DFT results

- LiCaBN2 (I-4m2): EV93 (remark: doubtful) direction-averaged hole mass mh (harmonic mean) 3.638 mₑ
- NaLuSb2O6 (R3): WC (remark: doubtful: it relaxed to a cell whose proportions differ from the given one's by over 8%) direction-averaged hole mass mh (harmonic mean) 1.538 mₑ
- Sr₂CAs₂ClBr (Cm, monoclinic): LDA direction-averaged hole mass mh (harmonic mean) 0.538 mₑ
- Sc₃Br₂ClI₆ (Cm, monoclinic): LDA (remark: doubtful) direction-averaged hole mass mh (harmonic mean) 1.768 mₑ
- β-SrCN2 (R-3m), at 8 GPa: LDA direction-averaged hole mass mh (harmonic mean) 0.777 mₑ
- CaMgVI6 (P312): vdW-DF2 (remark: doubtful) direction-averaged hole mass mh (harmonic mean) 3.420 mₑ
- Al2SeS (Cm): rev-vdW-DF2 direction-averaged hole mass mh (harmonic mean) 0.470 mₑ, GH 14.62 GPa, Young's modulus (Voigt–Reuss–Hill average) 36.28 GPa, Voigt-Reuss-Hill Poisson ratio ν_VRH 0.240
- ordered In₀.₄Al₀.₆Sb (Imm2, orthorhombic): r2SCAN direction-averaged hole mass mh (harmonic mean) 0.157 mₑ
- BaSrBiF (P4/nmm): PBEsol+D3 direction-averaged hole mass mh (harmonic mean) 0.522 mₑ, GH 14.11 GPa, Young's modulus (Voigt–Reuss–Hill average) 36.91 GPa, C11 49.41 GPa, C12 23.98 GPa
- ordered Sc₀.₅Ga₀.₂₅Al₀.₂₅N (P4/mmm, tetragonal): PBEsol direction-averaged hole mass mh (harmonic mean) 0.261 mₑ, GH 160.5 GPa, Young's modulus (Voigt–Reuss–Hill average) 386.5 GPa, C11 464.2 GPa, C12 66.33 GPa
- Cs₂AuI (Fm-3m, cubic): rSCAN direction-averaged hole mass mh (harmonic mean) 1.159 mₑ
- Ba₂Sr₂AsSe₂I (P2/m, monoclinic): TASK direction-averaged hole mass mh (harmonic mean) 0.727 mₑ
- Al2TeS2 (Cc): r²SCAN+D3(BJ) direction-averaged hole mass mh (harmonic mean) 0.918 mₑ
- ordered K₁.₅Rb₀.₅AgSb (Pm, monoclinic): PBEsol direction-averaged hole mass mh (harmonic mean) 1.600 mₑ, GH 9.24 GPa, Young's modulus (Voigt–Reuss–Hill average) 23.83 GPa, highest Gamma-point phonon wavenumber of the calculated cell 195.8 cm-1, mixing enthalpy with respect to Cmcm Rb₂AgSb and Cmcm K₂AgSb 2.539 meV atom⁻¹, Voigt-Reuss-Hill Poisson ratio ν_VRH 0.289
- calcium scandium oxide (P2₁/m, monoclinic): r2SCAN (remark: doubtful) direction-averaged hole mass mh (harmonic mean) 1.312 mₑ
- Li₂ScBO₄ (I-4, tetragonal): PBEsol (remark: doubtful) direction-averaged hole mass mh (harmonic mean) 3.504 mₑ